Computed values

Calculations on a neutral indium antisite on the strontium site (17-fold site) in Sr3Ag2In9 in C2/m (28-atom cell) with DFT-LDA yield an average DOS within approximately ±0.4 eV of the Fermi level of 0.342 states/eV per atom.
Calculations on Si substituting for Ga in InGeGaTe3 in P3m1 (1 in 4) with HSEsol (remark: doubtful) yield an average DOS within approximately ±0.4 eV of the Fermi level of 0.289 states/eV per atom.
With rMS-RPBEl, we obtain for a substitutional bismuth impurity at the arsenic site (site 4 of 4) in Zr7As4 in P-1 (1 in 16) an average DOS within approximately ±0.4 eV of the Fermi level of 0.672 states/eV per atom.
With DFT (PBEsol), we obtain for a neutral As-on-In antisite (site 3 of 4) in In8P7As in Pmmm (32-atom cell) an average DOS within approximately ±0.4 eV of the Fermi level of 0.439 states/eV per atom.